Computed values

In2PAs [Pmn2_1, #31]
functional: DFT (LDA)
a-axis length: 4.198 Å
cell length b: 8.402 Å
cell length c: 5.918 Å
mass per unit volume: 5.338 g cm⁻³
average nearest-neighbour interatomic distance: 2.546 Å

PbCdSeTe [P3m1]
functional: DFT (LDA)
ΔHf: -0.27 eV per atom

PdTeSe [P3m1]
functional: DFT-r2SCAN
average DOS within approximately ±0.2 eV of the Fermi level: 0.464 states/eV per atom

CrNbCN [P4/mmm, #123]
functional: MACE-MPA-0 (machine-learned potential)
remark: not the ground state
shear modulus (VRH average): 107.6 GPa
Young's modulus E in the Hill approximation: 275.6 GPa
elastic constant C11: 336.2 GPa
elastic constant C12: 166.5 GPa
elastic constant C13: 106.0 GPa
elastic constant C33: 460.4 GPa